Simulation summary

Crystal & Symmetry & Case & Method & Remark & Result \\
\hline
bixbyite In₂O₃ & Ia3̄, #206 & complex formed by indium-site molybdenum and an indium-site vacancy, at In sites with 6 O neighbors (average 2.18 Å) and 6 O neighbors (average 2.19 Å), spin moment 1 μB in the +1 charge state and 0 μB in the 0 charge state & HISS & one charge is never the lowest (negative U); the host also self-traps holes; from an extrapolated curve; such barriers missed their lab check, and real ones can be far lower & classical hole-capture energy barrier from the crossing of the configuration-coordinate curves, initial charge 0 0.02 eV \\
hexagonal La2O3 & P-3m1 & N on O's site, net spin 1 μB at charge +6 and 0 μB at charge +5, in a metastable form at charge +5 & DFT-HSE06 & it has rearranged away from the named sites; one charge is never the lowest (negative U); an unsure charge correction; such barriers missed their lab check, and real ones can be far lower & classical barrier for electron capture at charge state +6 (configuration-coordinate diagram) 1.63 eV \\
beta-Si3N4 & P63/m & C on Si's site next to Ge on Si's site, net spin 0 μB at charge 0 and 1 μB at charge -1, in a metastable form at charge 0 & HISS & from an extrapolated curve; such barriers missed their lab check, and real ones can be far lower & classical barrier for electron capture at charge state 0 (configuration-coordinate diagram) 0.06 eV; E_b (Marcus), electron capture, q = 0 0.00 eV; E_b (Marcus), hole capture, q = -1 0.67 eV \\
rutile TiO₂ & P4₂/mnm, #136 & titanium-site copper, overall spin moment 4 μB when the defect charge is +1, 3 μB when it is 0 & HISS & the same atoms are lower as another defect; a real capture probably passes through an excited state; depends on the cell's size; from an extrapolated curve; such barriers missed their lab check, and real ones can be far lower & classical barrier for electron capture at charge state +1 (configuration-coordinate diagram) 1.23 eV; E_b (Marcus), electron capture, q = +1 0.67 eV \\
β-Ga₂O₃ & - & complex formed by gallium-site calcium and an oxygen-site vacancy, Ga site with 4 O neighbours at a mean 1.84 Å and O site with 3 Ga neighbours at a mean 1.91 Å, magnetic moment 2 μ_B at q = +3 and 1 μ_B at q = +2 & DD-r2SCAN & the host also self-traps holes; such barriers missed their lab check, and real ones can be far lower & classical hole-capture energy barrier from the crossing of the configuration-coordinate curves, initial charge +2 0.01 eV; E_b (Marcus), hole capture, q = +2 0.02 eV \\
wurtzite GaN & P6₃mc, #186 & complex formed by gallium-site cadmium and gallium-site cadmium, overall spin moment 3 μB when the defect charge is +1, 2 μB when it is 0 & HISS & the spin is unsure; such barriers missed their lab check, and real ones can be far lower & classical hole-capture energy barrier from the crossing of the configuration-coordinate curves, initial charge 0 0.02 eV; E_b (Marcus), hole capture, q = 0 0.03 eV \\
cubic Y2O3 & Ia-3 & N on O's site, net spin 0 μB at charge +1 and 1 μB at charge 0 & DD-r2SCAN & one charge is never the lowest (negative U); the spin is unsure; a lower electronic state was found; the carrier changes its orbital on the way; one vibration describes it poorly; from an extrapolated curve; such barriers missed their lab check, and real ones can be far lower & classical barrier for electron capture at charge state +1 (configuration-coordinate diagram) 0.00 eV \\
zinc blende GaAs & - & molybdenum interstitial defect, overall spin moment 1 μB when the defect charge is +1, 0 μB when it is 0 & DFT-r2SCAN & such barriers missed their lab check, and real ones can be far lower & classical barrier for electron capture at charge state +1 (configuration-coordinate diagram) 0.06 eV; E_b (Marcus), electron capture, q = +1 0.05 eV; E_b (Marcus), hole capture, q = 0 0.36 eV \\
2H-AlN & - & nitrogen-site phosphorus, overall spin moment 1 μB when the defect charge is +3, 0 μB when it is +2 & HISS & the same atoms are lower as another defect; such barriers missed their lab check, and real ones can be far lower & classical hole-capture energy barrier from the crossing of the configuration-coordinate curves, initial charge +2 0.02 eV; E_b (Marcus), hole capture, q = +2 0.02 eV \\
diamond cubic Si & Fd3̄m, #227 & complex formed by zinc on a lattice site and a chromium interstitial defect, overall spin moment 3 μB when the defect charge is +1, 4 μB when it is 0 & HISS & from an extrapolated curve; such barriers missed their lab check, and real ones can be far lower & classical barrier for electron capture at charge state +1 (configuration-coordinate diagram) 1.41 eV \\
α-Al₂O₃ & - & oxygen-site tellurium, overall spin moment 0 μB when the defect charge is +6, 1 μB when it is +5 & HISS & it has rearranged away from the named sites; the same atoms are lower as another defect; an unsure charge correction; such barriers missed their lab check, and real ones can be far lower & classical hole-capture energy barrier from the crossing of the configuration-coordinate curves, initial charge +5 0.02 eV; E_b (Marcus), hole capture, q = +5 0.00 eV \\
4H-SiC & P63mc & B on Si's site next to Mg on Si's site, on the quasi-cubic site of Si and the quasi-cubic site of Si, net spin 2 μB at charge +1 and 3 μB at charge 0 & DD-r2SCAN & the spin is unsure; a lower electronic state was found; from an extrapolated curve; such barriers missed their lab check, and real ones can be far lower & classical barrier for electron capture at charge state +1 (configuration-coordinate diagram) 2.01 eV \\
m-HfO₂ & - & complex formed by oxygen-site carbon and hafnium-site lanthanum, O site surrounded by 3 Hf atoms averaging 2.08 Å away, m_tot(q = +2) = 1 μB, m_tot(q = +1) = 2 μB, q = +2 not in its ground-state configuration & HISS & it has rearranged away from the named sites; one charge is never the lowest (negative U); the host also self-traps holes; from an extrapolated curve; such barriers missed their lab check, and real ones can be far lower & classical hole-capture energy barrier from the crossing of the configuration-coordinate curves, initial charge +1 0.44 eV \\
InGaZnO₄ & P2/m, #10 & complex formed by antisite zinc on the gallium sublattice and a gallium-site vacancy, ordered cations, spin moment of 0 μB in the -2 charge state and 1 μB in the -3 charge state, with the -2 state in a metastable geometry & HISS & one charge is never the lowest (negative U); may be a broken-symmetry spin state; a lower electronic state was found; the pair isn't bound at some charges; the carrier changes its orbital on the way; from an extrapolated curve; such barriers missed their lab check, and real ones can be far lower & classical hole-capture energy barrier from the crossing of the configuration-coordinate curves, initial charge -3 0.07 eV \\
low quartz (SiO₂) & - & complex formed by oxygen-site fluorine and an oxygen-site vacancy, net magnetization 1 μB (q = 0), 0 μB (q = -1), metastable geometry for q = -1 & DD-r2SCAN & such barriers missed their lab check, and real ones can be far lower & classical barrier for electron capture at charge state 0 (configuration-coordinate diagram) 0.17 eV; E_b (Marcus), electron capture, q = 0 0.15 eV \\
ordered Hf₀.₅Zr₀.₅O₂ & Pc, #7 & zirconium-site lanthanum, overall spin moment 1 μB when the defect charge is 0, 0 μB when it is -1 & HISS & the same atoms are lower as another defect; such barriers missed their lab check, and real ones can be far lower & classical barrier for electron capture at charge state 0 (configuration-coordinate diagram) 1.48 eV; E_b (Marcus), electron capture, q = 0 2.37 eV \\
zinc-blende ZnS & F-43m & N on S's site, net spin 1 μB at charge 0 and 0 μB at charge -1 & DFT-r2SCAN & one vibration describes it poorly; one charge would lose its carrier to a band; such barriers missed their lab check, and real ones can be far lower & classical barrier for electron capture at charge state 0 (configuration-coordinate diagram) 0.50 eV \\
B4 ZnO & - & zinc-site arsenic, overall spin moment 1 μB when the defect charge is +2, 0 μB when it is +1 & DD-r2SCAN & one charge is never the lowest (negative U); one vibration describes it poorly; such barriers missed their lab check, and real ones can be far lower & classical barrier for electron capture at charge state +2 (configuration-coordinate diagram) 0.09 eV; E_b (Marcus), electron capture, q = +2 0.02 eV; E_b (Marcus), hole capture, q = +1 0.00 eV \\
cuprite Cu₂O & - & oxygen-site chlorine, overall spin moment 0 μB when the defect charge is +1, 1 μB when it is 0 & DD-r2SCAN & it has rearranged away from the named sites; one charge is never the lowest (negative U); one vibration describes it poorly; such barriers missed their lab check, and real ones can be far lower & classical hole-capture energy barrier from the crossing of the configuration-coordinate curves, initial charge 0 0.45 eV \\
Ge-I & - & complex formed by nitrogen on a lattice site and tin on a lattice site, overall spin moment 1 μB when the defect charge is 0, 0 μB when it is -1 & DFT-HSE06 & one vibration describes it poorly; from an extrapolated curve; such barriers missed their lab check, and real ones can be far lower & classical hole-capture energy barrier from the crossing of the configuration-coordinate curves, initial charge -1 0.00 eV \\
monoclinic ZrO2 & P21/c & interstitial Zr, net spin 0 μB at charge 0 and 1 μB at charge -1, in a metastable form at charge 0 & DFT-r2SCAN & one vibration describes it poorly; from an extrapolated curve; such barriers missed their lab check, and real ones can be far lower & classical barrier for electron capture at charge state 0 (configuration-coordinate diagram) 0.23 eV; E_b (Marcus), electron capture, q = 0 0.18 eV \\
Si₂N₂O & Cmc2₁, #36 & silicon-site boron, overall spin moment 1 μB when the defect charge is 0, 0 μB when it is -1 & DFT-HSE06 & from an extrapolated curve; such barriers missed their lab check, and real ones can be far lower & classical hole-capture energy barrier from the crossing of the configuration-coordinate curves, initial charge -1 0.08 eV \\
zinc-blende CdTe & F-43m & Au on Cd's site, net spin 1 μB at charge 0 and 0 μB at charge -1 & HISS & such barriers missed their lab check, and real ones can be far lower & classical barrier for electron capture at charge state 0 (configuration-coordinate diagram) 1.90 eV; E_b (Marcus), hole capture, q = -1 0.08 eV \\
zinc blende InP & - & indium-site platinum, overall spin moment 3 μB when the defect charge is 0, 2 μB when it is -1 & DFT-r2SCAN & the spin is unsure; from an extrapolated curve; such barriers missed their lab check, and real ones can be far lower & classical barrier for electron capture at charge state 0 (configuration-coordinate diagram) 0.10 eV; classical hole-capture energy barrier from the crossing of the configuration-coordinate curves, initial charge -1 0.39 eV \\